Calculated properties

According to HISS, a two-dimensional crystal of MoSn4S10 [C2/m] (2 layers) has an ionization potential of 7.18 eV.
At the HSE06 hybrid DFT level, the (11-20) face of LaFeO3 [R-3c] (5.4 Å film) (remark: doubtful) shows an ionization potential of 4.89 eV.
At the r2SCAN meta-GGA level, the (100) face of Li2RaSiS4 [I-42m] (9.9 Å film) shows an ionization potential of 6.06 eV.
At the HSE06 hybrid DFT level, F-site O (O_F) (site 6 of 6) in a sheet of CuV2F12 (2.08% O) (remark: doubtful) shows an ionization potential of 10.05 eV.
At the DFT (PBEsol) level, the (100) face of MgAg2GeS4 [I-4] (14.1 Å film) shows an ionization potential of 6.12 eV.
At the HISS level, the (110) surface of Fe2HfF8 [I-42m] (7.0 Å film) shows an ionization potential of 8.56 eV.
According to HSE12s, the (11-20) face of SrHSBr [P6_3mc] (7.0 Å film) has an ionization potential of 6.11 eV.
According to HISS, the (11-20) face of LiRaFeF6 [P312] (5.3 Å film) has an ionization potential of 9.61 eV.
According to HISS, the (010) surface of In4AlN5 [Cm] (5.1 Å film) has an ionization potential of 5.95 eV.
According to HISS, the (010) surface of Ca2HfPbO6 [P21/c] (8.7 Å film) has an ionization potential of 7.71 eV.
According to HSE06 hybrid DFT, the (11-20) face of LiMnIrO6 [P312] (5.0 Å film) has an ionization potential of 7.99 eV.
At the r2SCAN meta-GGA level, the (100) face of InAlSb2 [P-4m2] (20.2 Å film) shows an ionization potential of 4.82 eV.
According to DFT-LDA, the (110) face of Zn2SnO4 [Cmmm] (9.6 Å film) has an ionization potential of 7.03 eV. Experiment gives Zn2SnO4 (Fd-3m) an ionisation energy of 7.94 eV.
According to r²SCAN+rVV10, the (11-20) face of SrIn2SnO6 [R-3] (5.5 Å film) has an ionization potential of 6.47 eV.
At the HSE06+D3 level, a two-dimensional crystal of BiAs3S6 [P2_1/m] (2 layers) shows an ionization potential of 5.60 eV.
At the r2SCAN meta-GGA level, the (11-20) face of KNaCu2Te2 [P-3m1] (6.6 Å film) shows an ionization potential of 4.48 eV.
According to DFT-LDA, the (110) surface of BaSrTe2 [P4/mmm] (13.6 Å film) has an ionization potential of 4.59 eV.
At the DFT-LDA level, the (010) face of Mg2CdZnO4 [Cm] (8.3 Å film) shows an ionization potential of 5.80 eV.
According to DFT-LDA, the (110) face of CsPdBr3 [C2/c] (12.7 Å film) has an ionization potential of 5.13 eV.
According to r²SCAN+D3(BJ), the (100) face of LiCdPSe4 [I-4] (12.4 Å film) has an ionization potential of 6.07 eV.
According to DFT (PBEsol), the (010) face of Tl5Cl3Br2 [C2/m] (8.8 Å film) has an ionization potential of 5.37 eV.
According to MS-B86bl, the (11-20) face of CdGaAsS [R3m] (16.2 Å film) has an ionization potential of 5.27 eV.
According to r²SCAN+D4, the (11-20) surface of CuInS2 [R3m] (9.7 Å film) has an ionization potential of 4.71 eV. In experiments on CuInS2 (I-42d), the ionisation energy is 5.05 eV.
According to DFT (PBEsol), the (001) face of ScIrO4 [P2_1/c] (3.5 Å film) has an ionization potential of 5.97 eV.
At the PBEsol+D3(BJ) level, the (010) surface of In3Ga2AsSb4 [Cm] (8.9 Å film) shows an ionization potential of 4.56 eV.
According to HLE17, the (001) face of HfS2 [Fd-3m] (10.2 Å film) has an ionization potential of 7.32 eV.
According to DFT (PBEsol), the (010) face of In2SnBr2I2 [C2/m] (10.8 Å film) has an ionization potential of 4.90 eV.
According to HISS, the (100) face of BaLaNO [Pca2_1] (7.4 Å film) has an ionization potential of 2.67 eV.
According to TM, the (11-20) surface of K2PbSnAs2 [P3m1] (4.2 Å film) has an ionization potential of 3.45 eV.
According to HSE06 hybrid DFT, the (001) face of ZrTiO4 [P2_1] (15.3 Å film) has an ionization potential of 4.69 eV.
According to DFT (PBEsol), the (001) face of YScN2 [I4_1/amd] (9.3 Å film) has an ionization potential of 3.27 eV.
At the HSE06 hybrid DFT level, the (010) face of MgCd3S2Te2 [Cm] (6.5 Å film) shows an ionization potential of 6.09 eV.